At the PBE level, the (100) surface of strontium gold silicide SrAuSi3 (space group #107) (6.7 Å thick film) shows a mean distance to the nearest neighbour of 2.654 Å, a distance between the film's outermost nuclei of 4.627 Å and a shortest distance between two atoms of 2.483 Å. At the PBEsol level, the intermetallic CrFeCoZn (110) surface (space group #216) (6.1 Å thick film) shows a mean distance to the nearest neighbour of 2.377 Å, a distance between the film's outermost nuclei of 4.482 Å and a shortest distance between two atoms of 2.170 Å. At the PBE level, the ZrWGe2Si2 (010) surface (space group #38) (9.5 Å thick film) shows a mean distance to the nearest neighbour of 2.645 Å, a distance between the film's outermost nuclei of 7.641 Å and a shortest distance between two atoms of 2.506 Å. At the PBEsol level, the In3PAsSb (010) surface (space group #44) (6.5 Å thick film) shows a mean distance to the nearest neighbour of 2.628 Å, a distance between the film's outermost nuclei of 5.173 Å and a shortest distance between two atoms of 2.543 Å. According to r2SCAN+D3(BJ), an ultrathin sheet of 10H-plumbous iodide (N = 3 layers) has a mean distance to the nearest neighbour of 3.243 Å, a height between the outermost atoms of 17.86 Å and a mean spacing of the layers of 7.054 Å. According to PBE, the corundum-type gallium sesquioxide (0001) surface (9.1 Å thick film) has a mean distance to the nearest neighbour of 1.899 Å, a distance between the film's outermost nuclei of 6.964 Å and a shortest distance between two atoms of 1.798 Å. According to LDA, the InGaAsSb (11-20) surface (space group #160) (8.5 Å thick film) has a mean distance to the nearest neighbour of 2.543 Å, a distance between the film's outermost nuclei of 7.601 Å and a shortest distance between two atoms of 2.442 Å. At the PBEsol level, the (10-10) surface of cesium rubidium chloride CsRbCl2 (space group #164) (16.0 Å thick film) shows a mean distance to the nearest neighbour of 3.251 Å, a distance between the film's outermost nuclei of 14.03 Å and a shortest distance between two atoms of 3.147 Å. According to PBE, the (100) surface of marcasite-type RuTe2 (space group Pnnm) (5.3 Å film) has a mean distance to the nearest neighbour of 2.549 Å, a distance between the film's outermost nuclei of 4.951 Å and a shortest distance between two atoms of 2.547 Å. At the PBEsol level, the (010) surface of strontium lanthanum palladium arsenide SrLaPd4As4 (space group #12) (4.3 Å thick film) shows a mean distance to the nearest neighbour of 2.558 Å, a distance between the film's outermost nuclei of 2.643 Å and a shortest distance between two atoms of 2.448 Å. According to PBE, the In2PAs (11-20) surface (space group #160) (10.7 Å thick film) has a mean distance to the nearest neighbour of 2.589 Å, a distance between the film's outermost nuclei of 9.249 Å and a shortest distance between two atoms of 2.541 Å. At the PBE level, the GaAlAsSb (11-20) surface (space group #156) (4.2 Å thick film) shows a mean distance to the nearest neighbour of 2.486 Å, a distance between the film's outermost nuclei of 2.932 Å and a shortest distance between two atoms of 2.430 Å. According to LDA, the germanium disulphide (10-10) surface (space group #154) (11.5 Å thick film) has a mean distance to the nearest neighbour of 2.212 Å, a distance between the film's outermost nuclei of 9.845 Å and a shortest distance between two atoms of 2.197 Å. At the PBE level, a slab model of the (001) surface of intermetallic GaAl2 (parent-cubic {111} orientation, thickness of about 9 Å, with replacement of the outermost aluminum by cadmium) shows a mean distance to the nearest neighbour of 2.861 Å, a height between the outermost atoms of 8.505 Å and a distance from a replaced site to the nearest atom of the rest of the film of 2.914 Å. At the PBEsol level, the yttrium orthoniobate (100) surface (space group #4) (15.3 Å thick film) shows a mean distance to the nearest neighbour of 1.988 Å, a distance between the film's outermost nuclei of 14.69 Å and a shortest distance between two atoms of 1.803 Å. At the PBE level, the (10-10) surface of zirconium titanium nitride ZrTi2N3 (space group #164) (10.7 Å thick film) shows a mean distance to the nearest neighbour of 2.060 Å, a distance between the film's outermost nuclei of 9.492 Å and a shortest distance between two atoms of 1.951 Å. At the PBEsol level, the (11-20) surface of indium gallium phosphide InGaP2 (space group #156) (8.0 Å thick film) shows a mean distance to the nearest neighbour of 2.377 Å, a distance between the film's outermost nuclei of 6.671 Å and a shortest distance between two atoms of 2.301 Å. According to PBE, the intermetallic Mn3Ni6InGa2 (10-10) surface (space group #164) (7.2 Å thick film) has a mean distance to the nearest neighbour of 2.436 Å, a distance between the film's outermost nuclei of 5.812 Å and a shortest distance between two atoms of 2.339 Å. According to PBEsol, the cubic vanadium(IV) carbide (001) surface (12.3 Å thick film) has a mean distance to the nearest neighbour of 2.011 Å, a distance between the film's outermost nuclei of 10.44 Å and a shortest distance between two atoms of 1.922 Å. At the PBE level, the L10 NiZn (110) surface (space group #123) (11.5 Å thick film) shows a mean distance to the nearest neighbour of 2.496 Å, a distance between the film's outermost nuclei of 9.788 Å and a shortest distance between two atoms of 2.443 Å. According to PBEsol, the (100) surface of titanium molybdenum nitride TiMoN (space group #119) (4.2 Å thick film) has a mean distance to the nearest neighbour of 2.025 Å, a distance between the film's outermost nuclei of 2.827 Å and a shortest distance between two atoms of 1.997 Å. At the PBE level, the (100) surface of cobalt zirconium phosphide CoZrP2 (space group #129) (7.2 Å thick film) shows a mean distance to the nearest neighbour of 2.379 Å, a distance between the film's outermost nuclei of 5.630 Å and a shortest distance between two atoms of 2.130 Å. At the LDA level, the manganese monoselenide (001) surface (space group #225) (12.8 Å thick film) shows a mean distance to the nearest neighbour of 2.507 Å, a distance between the film's outermost nuclei of 10.45 Å and a shortest distance between two atoms of 2.453 Å. According to PBEsol, the (100) surface of lead tin selenide PbSn4Se5 (space group #139) (4.2 Å thick film) has a mean distance to the nearest neighbour of 2.759 Å, a distance between the film's outermost nuclei of 2.203 Å and a shortest distance between two atoms of 2.747 Å. At the rev-vdW-DF2 level, an ultrathin sheet of α-Pb3SO6 (number of layers: 1) shows a mean distance to the nearest neighbour of 1.900 Å, a height between the outermost atoms of 6.434 Å, a lattice constant a of 5.796 Å and a lattice constant b of 7.179 Å. At the PBEsol level, the intermetallic AuCuSn2 (11-20) surface (space group #164) (8.5 Å thick film) shows a mean distance to the nearest neighbour of 2.656 Å, a distance between the film's outermost nuclei of 6.383 Å and a shortest distance between two atoms of 2.629 Å. According to PBEsol, the (100) surface of GaAlP2 (space group Pmn21) (5.8 Å film) has a mean distance to the nearest neighbour of 2.328 Å, a distance between the film's outermost nuclei of 4.224 Å and a shortest distance between two atoms of 2.297 Å. At the PBEsol level, the GeSnPCl (11-20) surface (space group #160) (3.9 Å thick film) shows a mean distance to the nearest neighbour of 2.531 Å, a distance between the film's outermost nuclei of 2.497 Å and a shortest distance between two atoms of 2.428 Å. At the PBE level, the (10-10) surface of manganese niobium phosphide MnNbP2 (space group #164) (5.7 Å thick film) shows a mean distance to the nearest neighbour of 2.393 Å, a distance between the film's outermost nuclei of 5.042 Å and a shortest distance between two atoms of 2.369 Å. At the r2SCAN level, the (001) surface of titanium iridium silicide TiIrSi2 (space group #11) (18.1 Å thick film) shows a mean distance to the nearest neighbour of 2.422 Å, a distance between the film's outermost nuclei of 17.40 Å and a shortest distance between two atoms of 2.366 Å. According to PBEsol, the (100) surface of manganese ruthenium phosphide MnRuP2 (space group #31) (8.9 Å thick film) (remark: doubtful) has a mean distance to the nearest neighbour of 2.238 Å, a distance between the film's outermost nuclei of 7.524 Å and a shortest distance between two atoms of 2.133 Å. According to PBE, a slab model of the (10-10) surface of ditantalum carbide (t ≈ 8 Å, outermost Ta atoms replaced with W) has a mean distance to the nearest neighbour of 2.133 Å, a height between the outermost atoms of 6.451 Å and a distance from a replaced site to the nearest atom of the rest of the film of 2.053 Å.